Simulation summary

Within DFT-LDA, wurtzite-type AlN with zinc substituted on 16.7% and silicon on 16.7% of the cation sites ((0001) film, in-plane biaxial strain +1%, a single quasi-random Al₃₂Zn₈Si₈N₄₈ configuration) (remark: the same calculation in r2SCAN+rVV10 missed its lab check) is found to have an optical dielectric constant normal to the c-axis of 4.79 and an electronic dielectric constant along [0001] of 4.97.
The reaction Hf(NEtMe)4 → C12H31HfN4* + H* (by C-H scission; Hf(NEtMe)4 = tetrakis(ethylmethylamido)hafnium) at a full inhibitor layer of butylphosphonic acid (bound by BuPO3H2 → PC4H10O3* + ½ H2; 5.4 per nm²) on clean W(110) surface (1.48 nm² periodic slab model) was studied in optB88-vdW//r²SCAN+rVV10 (remark: not checked against measurements; from a constrained structure, not a true saddle), where its transition-state level, with the zero of energy at the separated reactants equals 7.25 eV, its reaction barrier from the adsorbed state equals 8.24 eV and its increase in TS energy caused by the inhibitor, relative to the uninhibited surface, each at its best site equals 9.97 eV.